Calculated properties

crystal, space group, case, functional, remark, net p spin on the atom (in its PAW sphere) [electrons]
α-alumina, -, "Os_Al, charge +3, spin 1, about C1 symmetry, nucleus: O with 1 Os at 1.94 Å and 3 Al at 1.94 to 2.15 Å, 1.94 Å from the atom with the most spin", HSE06, -, 0.043
monoclinic ZrO2, P21/c, "Ca on Zr's site next to Ti on Zr's site, charge -1, spin 1/2, about C1 symmetry, nucleus: O with 3 Zr at 2.06 to 2.15 Å, 2.74 Å from the atom with the most spin", HSE06, this charge is never the stable one, 0.017